Calculated properties

crystal  space group  system  theory  electron affinity by G0W0 at the most stable face [eV]
ilmenite-type ZnTiO3  R-3  (0001) surface  band alignment in G0W0 (on r2SCAN's bands)  2.51